Within PET-MAD (a learned potential), the Si⁴⁺–S–Si⁴⁺ diffusion path of germanium (sulfur in place of oxygen) across site 21 (Si–O–Si bond angle 130°) in a-SiO₂ structure G is found to have a formation energy referenced to the atom in crystalline Si of 3.62 eV and a migration barrier of 0.661 eV.
Within PET-MAD (a learned potential), C hopping along Si¹⁺-O-Si³⁺ at a Si(110)/SiO2 interface, model A (across 26: Si-O-Si 148°) at -7.0% strain is found to have a formation energy referenced to the atom in crystalline Si of 3.27 eV and a migration barrier of 0.754 eV.
the Si jump around site 18 (Si-O-Si bond angles of 144° and 154°) along O-Si⁴⁺-O in Si(001)/SiO₂ interface model A was studied in r2SCAN (CP2K, relaxed), where its formation energy referenced to the atom in crystalline Si equals 2.82 eV and its migration barrier equals 1.80 eV.
Within PET-MAD (a learned potential), C migration along the NH–Si⁴⁺–O pathway (NH in place of O) at the Si(001)/SiO₂ interface under +4.0% strain (model B, around site 30, Si–O–Si bond angles of 153° and 157°) is found to have a formation energy referenced to the atom in crystalline Si of 2.20 eV and a site energy difference (final site minus initial site) of 1.62 eV.
Within hybrid DFT (HSE06), P hopping along Si¹⁺-Si³⁺-O at a thick Si(001)/SiO2 interface, model C (entry 16: Si-Si 2.36 Å, Si-O-Si 139°) is found to have a formation energy referenced to the atom in crystalline Si of 2.06 eV and a site energy difference (final site minus initial site) of 1.81 eV.
the Si(001)/SiO₂ interface (model A, +0.7% strain) with Pb hopping along the O–Si⁴⁺–O segment around site 8 (Si–O–Si bond angles: 134°, 125°) was studied in PET-MAD (a learned potential), where its formation energy referenced to the atom in crystalline Si equals 2.84 eV and its site energy difference (final site minus initial site) equals -0.818 eV.
interfacial Ge hopping in Si(111)/SiO₂ (model A, path Si⁰-Si¹⁺-O, entry 19: r(Si-Si) = 2.30 Å, θ(Si-O-Si) = 135°) was studied in PET-MAD (a learned potential), where its formation energy referenced to the atom in crystalline Si equals 0.408 eV and its migration barrier equals 2.71 eV.
Within r2SCAN (VASP, on a learned potential's structure), Al migration along the Si⁰–Si²⁺–O path at the Si(110)/SiO₂ interface (model A, entry 66, Si–Si distance 2.34 Å, Si–O–Si angle 151°) is found to have a formation energy referenced to the atom in crystalline Si of 2.64 eV and a migration barrier of 0.336 eV.
the Sb diffusion step at a rough (001) Si/SiO₂ boundary (strain +5.0%, path Si³⁺→O→Si⁴⁺, across #28, Si-O-Si = 163°) was studied in hybrid DFT (HSE06), where its formation energy referenced to the atom in crystalline Si equals 4.37 eV and its migration barrier equals 0.226 eV.
As migration along the Si⁰–Si³⁺–O path at the Si(001)/SiO₂ interface (model A, entry 5, Si–Si = 2.33 Å, Si–O–Si = 131°) was studied in hybrid DFT (HSE06), where its formation energy referenced to the atom in crystalline Si equals 1.80 eV, its site energy difference (final site minus initial site) equals 2.78 eV and its migration barrier equals 2.94 eV.
across-type hop 12 of one Si atom along Si²⁺–O–C at the +1.5%-strained Si(110)–SiO₂ boundary (model D, 134° Si–O–Si bridge with its Si³⁺ replaced by C) was studied in PET-MAD (a learned potential), where its formation energy referenced to the atom in crystalline Si equals 2.22 eV and its site energy difference (final site minus initial site) equals -0.992 eV.
the Si¹⁺–Si¹⁺–O migration pathway of Ga in Si(110)/SiO₂ interface model A (entry 61, r_Si–Si = 2.31 Å, θ_Si–O–Si = 150°) was studied in PET-MAD (a learned potential), where its formation energy referenced to the atom in crystalline Si equals 2.09 eV and its migration barrier equals 1.12 eV.
Within PET-MAD (a learned potential), interfacial N hopping in Si(111)/SiO₂ (model A, path Si⁰-Si¹⁺-O, entry 50: r(Si-Si) = 2.40 Å, θ(Si-O-Si) = 142°) is found to have a formation energy referenced to the atom in crystalline Si of -1.59 eV and a site energy difference (final site minus initial site) of 3.12 eV.
Ba hopping along Si³⁺-O-Si⁴⁺ at a Si(111)/SiO2 interface, model A (across 22: Si-O-Si 141°) at -2.4% strain was studied in HSE06 (VASP, on relaxed structures, mesh: 4), where its formation energy referenced to the atom in crystalline Si equals -4.47 eV and its site energy difference (final site minus initial site) equals 0.894 eV.
Within hybrid DFT (HSE06), H hopping along O-Si⁴⁺-O at a Si(001)/SiO2 interface, model B (around 30: Si-O-Si 153° and 157°) at +1.0% strain is found to have a formation energy referenced to the atom in crystalline Si of 0.36 eV, a site energy difference (final site minus initial site) of 0.0253 eV and a migration barrier of 0.972 eV.
Pb hopping along Ge(for Si⁰)-Si¹⁺-CH2(for O) at a Si(110)/SiO2 interface, model C (entry 45: Si-Si 2.39 Å, Si-O-Si 141°) at +3.2% strain was studied in hybrid DFT (HSE06), where its formation energy referenced to the atom in crystalline Si equals 2.56 eV and its site energy difference (final site minus initial site) equals -0.859 eV.